DFT results

Crystal; Case; Functional; Remark; ¹⁷O quadrupole coupling constant (C_Q) [MHz]
amorphous indium gallium zinc oxide with an atomic ratio of In:Ga:Zn = 10:1:1; "O atom (bonded to 3 In; 3.07 Å from the defect) at interstitial H (charge -1; as H on metal; nearest metals Zn at 1.9 Å, Ga at 2.0 Å, In at 2.1 Å, In at 3.1 Å and In at 3.1 Å)"; HSE06 on r²SCAN geometries; "such values missed their lab check; a learned potential made the glass; usually not the lowest form at this charge"; 6.27
amorphous Ga-Zn-O with Ga:Zn = 1:5; "O atom (bonded to 1 Ga and 2 Zn; 2.30 Å from the defect) at interstitial H (charge -1; as H on metal; nearest metals Zn at 1.6 Å, Zn at 1.7 Å, Zn at 3.1 Å, Zn at 3.5 Å and Ga at 3.5 Å)"; LAK on r²SCAN geometries; "such values missed their lab check; a learned potential made the glass; usually not the lowest form at this charge; includes a lasting rearrangement of the glass"; 3.78
amorphous InGaZnO4 (cooled at 3 K/ps); "O atom (bonded to 2 In and 2 Ga; 3.96 Å from the defect) at an O vacancy holding two H (charge +2; as one H on metal and a hydroxyl; the missing O was bonded to 2 In and 2 Zn; nearest metals In at 2.1 Å, In at 2.1 Å, Zn at 2.2 Å, Zn at 2.5 Å and Ga at 3.4 Å)"; HSE06 on r²SCAN geometries; "such values missed their lab check; a learned potential made the glass"; -2.42
amorphous indium gallium zinc oxide with an atomic ratio of In:Ga:Zn = 1:3:6; "O atom (bonded to 1 In, 1 Ga and 1 Zn; 2.71 Å from the defect) at an O vacancy holding two H (charge +2; as one H on metal and a hydroxyl; the missing O was bonded to 3 In and 1 Zn; nearest metals In at 2.2 Å, In at 2.4 Å, Zn at 2.5 Å, In at 3.1 Å and In at 3.2 Å)"; HSE06 on r²SCAN geometries; "such values missed their lab check; a learned potential made the glass"; 3.64